DFT results

r²SCAN shifted to the HSE06 gap run on orthorhombic YNbRh2Sb2 (Pmn21, #31) finished: calculated absorption edge offset above E_g = 0.63 eV, optical absorption edge at 10 μm⁻¹ (direct transitions only) = 2.03 eV, α_dir(589 nm) = 16 per μm, maximum theoretical PV efficiency for a 0.5-micrometer-thick absorber (direct absorption only) = 16.4 %